Simulation summary

Q: What does PET-OMat-S (machine-learned potential) give for tetragonal InN<sub>2</sub>Ti (P4/mmm, no. 123)?
A: The E<sub>f</sub> is -0.5 eV/atom.

Task: estimate the TPSS result for tetragonal AlBiLu<sub>2</sub>O<sub>6</sub> (I4/m, no. 87) (remark: doubtful: it includes the strain energy of another functional's geometry).
Answer: E<sub>f</sub> -2.5 eV/atom

Q: What does r²SCAN give for HfZr2CN2 (C2/c) (remark: doubtful: it includes the strain energy of another functional's geometry)?
A: The E<sub>f</sub> is -1.8 eV/atom.

Task: estimate the PBE+U result for orthorhombic Ag<sub>2</sub>CdF<sub>7</sub>Fe (Imma, no. 74).
Answer: E<sub>f</sub> -2.1 eV/atom